First-principles data

r2SCAN meta-GGA gives Si on Y's site next to Zr on Y's site in cubic Y2O3 (space group Ia-3) (charge -2, on the Y site with 6 O at 2.25 to 2.33 Å and the Y site with 6 O at 2.28 Å) a q_Bader(Y) for one atom 3.3 Å from the defect center of 2.15 e, an O Bader charge averaged over 2 atoms located 3.4 Å from the center of the defect of -1.44 e, a q_Bader(Y) for one atom 3.8 Å from the defect center of 2.07 e, a q_Bader(Y) for one atom 4.1 Å from the defect center of 2.20 e, a q_Bader(O) for one atom 4.4 Å from the defect center of -1.45 e and a q_Bader(Y) for one atom 4.4 Å from the defect center of 2.12 e. r2SCAN meta-GGA gives Y on Ru's site in Ru (space group P63/mmc) a net Bader charge of yttrium of 1.47 e, a μ(Y) of 0 Bohr magnetons, a trace of the relaxation volume tensor of 9.8 Å³ and a nearest Y–Ru separation of 2.74 Å. r2SCAN meta-GGA gives Y diffusion by exchange with a vacancy in Pd2Si (space group P-62m, No. 189) (occupying the Pd lattice site, associated with a missing Pd atom) a Bader charge on Y at the saddle point of 1.77 e, an Y magnetic moment at the saddle point of 0 Bohr magnetons, a relaxation volume at the saddle point of 13.2 Å³, a d_min(Y-Pd) at the TS of 2.77 Å and a d_min(Y-Si) at the TS of 2.98 Å.